Simulation summary

DFT-PBEsol predicts that the chromium manganese oxide CrMnO4 [Cmmm] (-0.75% uniaxial strain along [100]) has a lattice parameter along the a axis of 6.161 Å, a lattice parameter b of 6.212 Å, a lattice parameter c of 2.861 Å, a ρ of 5.185 g/cm3, a ⟨d_NN⟩ of 1.873 Å and a d_min(O–first shell) of 1.871 Å.
PBE+D3(BJ) gives Mo2SSe3 [P-6m2] (+0.75% biaxial strain in the (0001) plane) a lattice parameter along the a axis of 3.269 Å, a lattice parameter c of 25.06 Å, a ρ of 6.599 g/cm3, a ⟨d_NN⟩ of 2.492 Å, a d_min(Se–first shell) of 2.526 Å and a maximum distance from Se to its first-shell neighbors of 2.534 Å.
DFT-PBEsol predicts that FeAl intermetallic [Pm-3m] (at 7.5 GPa) has a lattice parameter along the a axis of 2.811 Å, a ρ of 6.190 g/cm3, a ⟨d_NN⟩ of 2.435 Å, a d_min(Fe–first shell) of 2.435 Å, a maximum distance from Fe to its first-shell neighbors of 2.435 Å and a ΔV/V_0 of -3.567 %. In the lab, FeAl (CsCl type, Pm-3m) at ambient pressure shows a = 2.908 Å (powder diffraction). In the lab, FeAl (Pm-3m) at ambient pressure shows a density of 5.56 g/cm³.
PBE+U gives the sodium thallium iron oxide Na3Tl3FeO4 [P6_3mc] a lattice parameter along the a axis of 8.961 Å and a lattice parameter c of 5.865 Å.
DFT-PBE gives BaCaH4 [Pmn21] a lattice parameter along the a axis of 3.940 Å, a lattice parameter b of 6.443 Å, a lattice parameter c of 7.294 Å, a ρ of 3.254 g/cm3 and a ⟨d_NN⟩ of 2.405 Å.
DFT (LDA) gives the aluminum indium oxide AlInO3 [R3c] a lattice parameter along the a axis of 5.100 Å, a lattice parameter c of 13.19 Å, a ρ of 6.365 g/cm3, a ⟨d_NN⟩ of 1.916 Å, a d_min(O–first shell) of 1.874 Å and a maximum distance from O to its first-shell neighbors of 2.264 Å.
DFT-PBEsol predicts that Ba2Sn3 intermetallic [Immm] has a lattice parameter along the a axis of 5.033 Å, a lattice parameter b of 6.537 Å, a lattice parameter c of 10.50 Å, a ρ of 6.062 g/cm3, a ⟨d_NN⟩ of 3.251 Å and a d_min(Ba–first shell) of 3.576 Å.
DFT-PBEsol predicts that the tantalum niobium oxide TaNbO5 [Pmc2_1] has a lattice parameter along the a axis of 3.558 Å, a lattice parameter b of 5.683 Å, a lattice parameter c of 11.97 Å, a ρ of 4.854 g/cm3, a ⟨d_NN⟩ of 1.855 Å and a d_min(Ta–first shell) of 1.815 Å.